Computed values

hexagonal palladium silicide was studied in PBEsol, where its electrical resistivity of a square nanowire 8 nm wide at 300 K equals 33.2 μΩ·cm.
orthorhombic rhenium(V) oxide (Re2O5) (Cmmm, no. 65) was studied in PBEsol, where its electrical resistivity of a square nanowire 8 nm wide at 300 K equals 4.5 μΩ·cm.
Within PBEsol, Li2PtH2 (Immm) is found to have an electrical resistivity of a square nanowire 8 nm wide at 300 K of 11.6 μΩ·cm.
Within PBEsol, trigonal Y2CuAl3 (P3m1, no. 156) is found to have an electrical resistivity of a square nanowire 8 nm wide at 300 K of 50.9 μΩ·cm.
Within PBEsol, Nb2CS MAX phase (P63/mmc) is found to have an electrical resistivity of a square nanowire 8 nm wide at 300 K of 30.0 μΩ·cm.
Within PBEsol, tetragonal CoPdAs (P4/nmm, no. 129) is found to have an electrical resistivity of a square nanowire 8 nm wide at 300 K of 57.3 μΩ·cm.
Within PBEsol, rhombohedral LuYBi2 (R-3m, no. 166) is found to have an electrical resistivity of a square nanowire 8 nm wide at 300 K of 81.7 μΩ·cm.
Pd3Tl2S2 (R-3m) was studied in PBEsol, where its electrical resistivity of a square nanowire 8 nm wide at 300 K equals 85.8 μΩ·cm.
tetragonal Co3Cu2Be2Al2 (I4/mmm, no. 139) was studied in PBEsol, where its electrical resistivity of a square nanowire 8 nm wide at 300 K equals 18.6 μΩ·cm and its weight resistivity due to phonon scattering (T = 300 K) equals 33.1 μΩ cm g/cm³.